Computed values

r²SCAN run on Ba2InTe4 (P21/m), Y substituting for Ba (11-fold site), 1 in 8 (remark: doubtful: the cells may differ in a second way, such as a distortion that only some of them made, so their differences needn't come from the stated change) finished: DOS near E_F (about ±0.4 eV) = 0.127 states/eV per atom
r²SCAN run on tetragonal La2Cu3GaGe4 (#115) finished: DOS near E_F (about ±0.4 eV) = 0.250 states/eV per atom
HISS run on tetragonal Ta3W (#123) finished: DOS near E_F (about ±0.4 eV) = 0.833 states/eV per atom
GGA-PBEsol run on Mn2Ni3Ge (R-3m), Ga substituting for Ge, 1 in 4 finished: DOS near E_F (about ±0.4 eV) = 0.695 states/eV per atom, spin polarization P close to the Fermi level = -21.58 %, net spin magnetisation per cell = 33.11 Bohr magnetons, maximum spin magnetic moment on a single atom = 3.596 Bohr magnetons
HISS run on tetragonal LaRu2In2B (#123), Ga_B, substituted fraction x = 1/4 finished: DOS near E_F (about ±0.4 eV) = 0.251 states/eV per atom
r²SCAN run on Mg3Pd4Al2 (P-3m1), Cd substituting for Pd (8-fold site), 1 in 16 finished: DOS near E_F (about ±0.4 eV) = 0.328 states/eV per atom
v2-sregTM run on V3Mo5N8 (P-6m2) finished: DOS near E_F (about ±0.4 eV) = 0.422 states/eV per atom
r²SCAN+D3(BJ) run on Pt4SSe5Te2 (P3m1) finished: DOS near E_F (about ±0.4 eV) = 0.289 states/eV per atom
DFT-LDA run on tetragonal Pd5SnSe (#123), neutral V_Pd (12-fold site), simulation box of 28 atoms finished: DOS near E_F (about ±0.4 eV) = 0.599 states/eV per atom
r²SCAN+rVV10 run on trigonal NbWS3Se (#156), P_Se (site 1 of 2), doped with 25% phosphorus finished: DOS near E_F (about ±0.4 eV) = 0.463 states/eV per atom
GGA-PBEsol run on orthorhombic Au7AgIn6Sn2 (#25), Zn_Sn (next to 2 Ag and 5 Au), substituted fraction x = 1/4 finished: DOS near E_F (about ±0.4 eV) = 0.312 states/eV per atom
rev-vdW-DF2 run on trigonal Ta2Mo2S7Te (#156) finished: DOS near E_F (about ±0.4 eV) = 0.394 states/eV per atom
GGA-PBEsol run on tetragonal TiNb2TaC4 (#123), Zr_Ta, substituted fraction x = 1/4 finished: DOS near E_F (about ±0.4 eV) = 0.336 states/eV per atom
HSEsol run on monoclinic MgScZn3 (#11), neutral V_Zn (9-fold site), simulation box of 40 atoms finished: DOS near E_F (about ±0.4 eV) = 0.399 states/eV per atom
HSE run on monoclinic Rh2NiInB (#10) finished: DOS near E_F (about ±0.4 eV) = 0.156 states/eV per atom
DFT-LDA run on orthorhombic Zr4CO (#30), neutral O_i, simulation box of 24 atoms finished: DOS near E_F (about ±0.4 eV) = 0.677 states/eV per atom
GGA-PBEsol run on tetragonal Ba3LaIn4 (#123) finished: DOS near E_F (about ±0.4 eV) = 0.790 states/eV per atom
MS-B86bl run on monoclinic Sn5Ge7 (#3), In_Ge (site 4 of 4), substituted fraction x = 1/14 finished: DOS near E_F (about ±0.4 eV) = 0.151 states/eV per atom
r²SCAN+SOC run on Y5Ge3 (P63/mcm), Sc substituting for Ge, 8.33% Sc finished: DOS near E_F (about ±0.4 eV) = 0.703 states/eV per atom
SCAN+rVV10 run on hexagonal Hf3Zr3MnSn2 (#189), As_Sn, doped with 25% arsenic finished: DOS near E_F (about ±0.4 eV) = 0.951 states/eV per atom
GGA-PBEsol run on tetragonal TiRh4Al5 (#123), neutral V_Al (site 3 of 3), simulation box of 40 atoms finished: DOS near E_F (about ±0.4 eV) = 0.394 states/eV per atom
GGA-PBEsol run on Zr2Ta3Si4 (P21/c), neutral Si vacancy (next to 1 Si, 5 Ta and 3 Zr), 36-atom cell finished: DOS near E_F (about ±0.4 eV) = 0.329 states/eV per atom
HSE run on hexagonal Ti3Cu4Si2 (#189) finished: DOS near E_F (about ±0.4 eV) = 0.336 states/eV per atom
r²SCAN run on hexagonal Nb4GaC2P (#187) finished: DOS near E_F (about ±0.4 eV) = 0.366 states/eV per atom
HSE run on monoclinic Sr2Ag (#12), Ba_Sr (3-fold site), substituted fraction x = 1/24 finished: DOS near E_F (about ±0.4 eV) = 0.692 states/eV per atom
GGA-PBEsol run on monoclinic SrGaP2O8 (#12) finished: DOS near E_F (about ±0.4 eV) = 0.630 states/eV per atom
HSE run on tetragonal Ta4MoCr (#123), neutral Ta_Cr, simulation box of 24 atoms finished: DOS near E_F (about ±0.4 eV) = 0.841 states/eV per atom
GGA-PBEsol run on Cr5Ir (P4/mmm), Au substituting for Ir, 1 in 4 finished: DOS near E_F (about ±0.4 eV) = 1.039 states/eV per atom, spin polarization P close to the Fermi level = 6.40 %, net spin magnetisation per cell = 3.911 Bohr magnetons, maximum spin magnetic moment on a single atom = 0.596 Bohr magnetons
r²SCAN run on La4CuO7 (C2/m), Hf substituting for La (8-fold site), 12.5% Hf finished: DOS near E_F (about ±0.4 eV) = 0.100 states/eV per atom
r²SCAN+rVV10 run on orthorhombic Ca2Cu4AlGe3 (#21), Co_Cu (site 2 of 3), substituted fraction x = 1/12 finished: DOS near E_F (about ±0.4 eV) = 0.390 states/eV per atom, spin polarization P close to the Fermi level = -2.57 %, net spin magnetisation per cell = 1.461 Bohr magnetons, maximum spin magnetic moment on a single atom = 1.402 Bohr magnetons
HSE run on trigonal Pd6S (#163), Pt_Pd, substituted fraction x = 1/36 finished: DOS near E_F (about ±0.4 eV) = 0.386 states/eV per atom
DFT-LDA run on rhombohedral Sb3Se4 (#166), Br_Se (3-fold site), substituted fraction x = 1/16 finished: DOS near E_F (about ±0.4 eV) = 0.424 states/eV per atom